Simulation summary

V5Cr4Zn (space group P4/mmm), (110) surface, 8.2 Å film / HISS (remark: doubtful: it includes the strain energy of another functional's geometry) / E_surf 3.0 J/m^2
Ca2Mg3Ir (space group P63/mmc), (10-10) surface, 15.3 Å film / r²SCAN+D3(BJ) / E_surf 0.9 J/m^2
Zn4AuPd3(110) slab (space group P4/mmm, tetragonal), 4.1 Å thick film / HSE06 (remark: doubtful: it includes the strain energy of another functional's geometry) / E_surf 1.2 J/m^2
MgFr2F4(100) slab (space group I4/mmm, tetragonal), 8.4 Å thick film / HISS (remark: doubtful: it includes the strain energy of another functional's geometry) / E_surf 0.3 J/m^2
MgCu2Zn4 (space group R-3m), (0001) surface, 6.2 Å film / PBEsol+D3(BJ) (remark: doubtful: it includes the strain energy of another functional's geometry) / E_surf 1.8 J/m^2
AgScSrTe3(100) slab (space group P2_1/m, monoclinic), 16.2 Å thick film / HISS+SOC (remark: doubtful: it includes the strain energy of another functional's geometry) / E_surf 0.6 J/m^2
Al2GaP3(110) slab (space group C222_1, orthorhombic), 15.5 Å thick film / r²SCAN+SOC (remark: doubtful: it includes the strain energy of another functional's geometry) / E_surf 1.7 J/m^2
AuCaSb(10-10) slab (space group P6_3mc, hexagonal), 16.1 Å thick film / PET-OMAD-S (machine-learned potential) / E_surf 0.9 J/m^2
VAg2BaS4(010) slab (space group I222, orthorhombic), 7.0 Å thick film / PBEsol / E_surf 0.2 J/m^2
TiHfGe4(110) slab (space group C2/m, monoclinic), 11.8 Å thick film / LDA (remark: doubtful: it includes the strain energy of another functional's geometry) / E_surf 1.5 J/m^2
Bi2In3Sr2(100) slab (space group C2/m, monoclinic), 16.8 Å thick film / r²SCAN / E_surf 0.4 J/m^2
GaInAuCa(100) slab (space group C2/m, monoclinic), 10.4 Å thick film / HSE06 (remark: doubtful: it includes the strain energy of another functional's geometry) / E_surf 0.8 J/m^2